Calculated properties

- non-crystalline InGaZnO₄ formed by cooling at 270 kelvin per picosecond, In atom (with a share of the trapped electrons; neighbours O at 2.08, 2.13 and 2.29 Å; nearest metal In at 3.08 Å; 1.74 Å from the defect) at an O vacancy (charge 0; the missing O was bonded to 2 In and 1 Ga; nearest metals In at 1.7 Å, In at 2.1 Å, Ga at 2.4 Å, Ga at 3.1 Å and Ga at 3.4 Å): HSE06 ΔSCF on r2SCAN geometries (remark: not checked against measurements; a learned potential made the glass; the structure isn't a minimum in HSE06) In 3d chemical shift in binding energy, referenced to the average of all In sites in the defect-free film -0.72 eV